{"formula": "Ta4Ti3VFe4", "sg": "P2/m", "xc": "r²SCAN", "remark": "doubtful", "V–neighbour distance averaged over the 6 closest atoms [Å]": 2.501, "Ti–neighbour distance averaged over the 6 closest atoms [Å]": 2.529}
{"formula": "TaVSn2Se8", "sg": "P-1, #2", "xc": "r²SCAN+D3(BJ)", "V–neighbour distance averaged over the 6 closest atoms [Å]": 2.575}